BiSbOS2 (space group Cmc21) was studied in hybrid DFT (HSE06), where its theoretical E_gap equals 1.5 eV.